{"compound": "tetragonal SmVO₄", "space_group": "I4₁/amd", "system": "temperature: 300", "method": "r²SCAN", "lattice thermal conductivity along c at 300 K by the Boltzmann equation in r2SCAN [W/(m K)]": 10.41}
{"compound": "SrGa₄As₄ (strontium gallium arsenide)", "space_group": "P-3m1", "system": "temperature: 300, grain: 50", "method": "r²SCAN", "lattice thermal conductivity along c at 300 K by the Boltzmann equation in r2SCAN [W/(m K)]": 9.10, "share of the lattice thermal conductivity in r2SCAN at 300 K that is left in grains of 50 nm [%]": 49}
{"compound": "intermetallic K₂TlBi₂", "space_group": "Pnma", "system": "temperature: 300", "method": "r2SCAN+rVV10", "lattice thermal conductivity along c at 300 K by the Boltzmann equation in r2SCAN [W/(m K)]": 0.21}
{"compound": "Nd₂VO₄(PO₄)", "space_group": "Pc", "system": "temperature: 300", "method": "r²SCAN", "lattice thermal conductivity along c at 300 K by the Boltzmann equation in r2SCAN [W/(m K)]": 2.64}
{"compound": "Ba₂AlTaO₆ (barium aluminum tantalum oxide)", "space_group": "Fm-3m", "system": "temperature: 300", "method": "r²SCAN", "lattice thermal conductivity along c at 300 K by the Boltzmann equation in r2SCAN [W/(m K)]": 8.90}
{"compound": "gamma-MgH₂", "space_group": "Pbcn", "system": "temperature: 300", "method": "r²SCAN", "lattice thermal conductivity along c at 300 K by the Boltzmann equation in r2SCAN [W/(m K)]": 23.48}